MgHgSe2 (space group R3m, no. 160), +1.6% biaxial strain in (0001), no Poisson relaxation by DFT (PBE) -> mean distance to the nearest neighbour 2.656 Å, shortest distance from Se to its first shell of neighbours 2.626 Å, longest distance from Se to its first shell of neighbours 2.731 Å
CsPbCl2Br perovskite (space group P4/mmm, no. 123), uniaxial strain ∥ [100]: -3%, transverse dimensions constant by DFT (PBEsol) -> mean distance to the nearest neighbour 3.024 Å, shortest distance from Br to its first shell of neighbours 2.951 Å, longest distance from Br to its first shell of neighbours 2.951 Å
Ga5AlP6 (space group P3m1), +2.25% shear strain between [0001] and [1-100] by DFT (PBEsol) -> mean distance to the nearest neighbour 2.353 Å, shortest distance from Al to its first shell of neighbours 2.355 Å, longest distance from Al to its first shell of neighbours 2.366 Å
YAlO3 (space group R32, no. 155), uniaxial strain ∥ [1-100]: +2.4%, transverse dimensions constant by DFT (PBEsol) -> mean distance to the nearest neighbour 2.013 Å, shortest distance from Al to its first shell of neighbours 1.962 Å, longest distance from Al to its first shell of neighbours 2.015 Å